Simulation summary

- ZnTe (F-43m), Ge on Te's site, charge -2: r²SCAN distance of the germanium atom from its nominal lattice position 0.01 angstrom
- A-La2O3, Al-on-La substitution complexed with a F-on-O substitution, charge 0, spin 1/2, on the O site with 6 La at a mean 2.73 Å, about C1 symmetry, nucleus: La with 7 O at 2.41 to 2.97 Å, 3.76 Å from the atom with the most spin: DD-PBE0 on HSE06 geometries (remark: the cell is far too small for this state; the isotropic part lacks core polarization) ¹³⁹La isotropic hyperfine coupling constant 21.6 MHz, lanthanum-139 axial hyperfine parameter b (with A∥ = a + 2b) 9.31 MHz
- amorphous oxide with a metal composition of In:Ga:Zn = 1:3:2, O atom (bonded to 2 Ga and 1 Zn; 2.99 Å from the defect) at interstitial H (charge +1; as a hydroxyl; nearest metals Zn at 2.4 Å, In at 2.5 Å, Zn at 2.6 Å, Ga at 2.8 Å and Zn at 3.5 Å): LAK on r²SCAN geometries (remark: such values missed their lab check; a learned potential made the glass) electric quadrupole coupling constant C_Q of the O-17 nucleus 5.28 MHz
- B diffusion along the Σ3 (112)[1-10] symmetric tilt grain boundary in fcc Ir: GGA-PBEsol (remark: the same calculation in r2SCAN missed its lab check) B_i migration barrier, [1-10] direction 1.19 eV, B_i migration barrier, [11-1] direction 3.91 eV
- bare a-HfO2, C atom (bonded to 3 H and O) of intact adsorbed MeOH, adsorbed at an areal density of 0.84/nm²: r²SCAN ΔSCF on r²SCAN+rVV10 geometries (remark: not checked against measurements; one small patch, and a learned potential made the glass; at best metastable, as a reacted form is lower) C 1s ΔBE vs. C bonded to 3 H and O in MeOH gas -0.35 eV, initial-state part of the C 1s shift (relative to C bonded to 3 H and O in gaseous MeOH) 1.13 eV, final-state (screening) part of the C 1s shift (relative to C bonded to 3 H and O in gaseous MeOH) -1.48 eV
- LaCl3 surface with (10-10) orientation, reaction La(dmae)3* → La vacancy + La(dmae)3(g) (dmae = 2-dimethylaminoethoxide) at a top La atom (originally bonded to 8 Cl), cell area 1.96 nm²: ωB97M-V//r²SCAN+rVV10 (remark: not checked against measurements) E_des(etch product) 5.84 eV
- amorphous oxide with a metal composition of In:Ga:Zn = 5:1:3, O atom (bonded to 1 In, 1 Ga and 2 Zn; 3.21 Å from the defect) at an O vacancy holding one H (charge +1; as H on metal; the missing O was bonded to 2 In and 2 Zn; nearest metals Zn at 1.9 Å, Zn at 2.0 Å, In at 2.2 Å, In at 2.4 Å and Ga at 3.3 Å): HSE06 on r²SCAN geometries (remark: such values missed their lab check; a learned potential made the glass) electric quadrupole coupling constant C_Q of the O-17 nucleus -1.93 MHz
- 2 F at a regular Si–Si bond near the interface of SiO2 on Si0.5Ge0.5(001) held at the Si lattice constant by strain, 1.6 Å from interface 1 on the Si0.5Ge0.5 side: r²SCAN (remark: one site in one model; its depth differs with its charge; not checked against measurements) E_b relative to 2 free F atoms (positive if bound), at fixed charge q = 0 9.81 eV, dissociation energy into 2 free F atoms, Fermi level at the VBM of Si0.5Ge0.5 9.81 eV, binding energy relative to 2 atomic F (positive if bound), Fermi level at the center of the Si0.5Ge0.5 bandgap 9.81 eV, binding energy relative to 2 free F atoms (positive if bound), Fermi level at the CBM of Si0.5Ge0.5 9.81 eV
- exchange reaction MoI4(g) + BCl3(g) → MoClI3(g) + BCl2I(g): PW6B95-D3(BJ)//ωB97X-D3(BJ) (remark: not checked against measurements) heat of reaction ΔH at 298 K 39.4 kJ/mol
- the reaction (CH3)3CNH2* → CH3C(CH2)(CH3)NH2* + H* on Ru(0001) precovered with 2.0 CH2CHCHCH2 per nm², 1.02 nm² cell: RPBE//rev-vdW-DF2 (remark: the reactant is unbound in this method, so this means little) E_TS − E_IS, with the adsorbed reactant as initial state 1.13 eV
- amorphous In-Ga-O with In:Ga = 1:5, Ga atom (neighbours O at 1.87, 1.90, 2.00 and 2.12 Å; H at 1.57 Å; nearest metal Ga at 3.00 Å; 1.57 Å from the defect) at interstitial H (charge -1; as H on metal; nearest metals Ga at 1.6 Å, Ga at 2.3 Å, Ga at 2.4 Å, Ga at 2.8 Å and Ga at 3.0 Å): HSE06 ΔSCF on r²SCAN geometries (remark: not checked against measurements; a learned potential made the glass; usually not the lowest form at this charge; without the cell's charged background, about 0.2 eV higher per unit of positive charge) Ga 2p core-level binding energy shift relative to the Ga average in the defect-free film -0.51 eV
- excess Rh atom in non-crystalline La2O3, q = +1, cell-to-cell mean: PBEsol on r²SCAN geometries (remark: not checked against measurements; a learned potential made the glass; a lower path may be missing; the glass settles at the lowest site, which raises the barrier) barrier to diffuse 10 Å from its lowest-energy site 2.70 eV
- monoclinic ZrO2 (P21/c) alloyed with Sr and Nb at 3.12% and 6.25% of the metal sites, respectively, no applied stress, one SQS realization with cell contents Zr29Nb2SrO64: GGA-PBEsol average low-frequency dielectric constant at constant strain 21.9, smallest principal component of the clamped static dielectric tensor 17.4, intermediate principal static dielectric constant (strain-clamped) 23.0, highest principal component of the static clamped-strain permittivity 25.1
- amorphous oxide with a metal composition of In:Ga:Zn = 2:3:1, In atom (bonded to 5 O; 3.14 Å from the defect) at interstitial H (charge -1; as a hydroxyl; nearest metals Ga at 2.4 Å, Ga at 2.8 Å, Zn at 2.8 Å, In at 2.9 Å and In at 3.1 Å): HSE06 on r²SCAN geometries (remark: such values missed their lab check, which had only other elements; a learned potential made the glass; it may ionize in a larger cell; metals trap two of the electrons, and in HSE06 such forms are almost never as stable as charge +1; includes a lasting rearrangement of the glass) ¹¹⁵In C_Q 136 MHz
- gas-phase dissociative ionization e⁻ + Sc(OH)(OiPr)2 → Sc(OiPr)2 + OH⁺ + 2 e⁻: B2GP-PLYP-D3(BJ)//ωB97X-D3(BJ) (remark: not checked against measurements) 0 K thermochemical limit for the reaction 18.35 eV
- β-Ga2O3, Be-on-Ga substitution complexed with a Ca-on-Ga substitution, most stable geometry for each charge state: DD-r²SCAN (remark: the supercell may bias an open shell's anisotropy; not checked against measurements) change in formation energy per unit tensile biaxial strain in the (001) plane for charge state -1 with the Fermi level at the valence band maximum -109 meV/%, dE^f/dε under [100] uniaxial tension, charge state -1, E_F = E_V -36 meV/%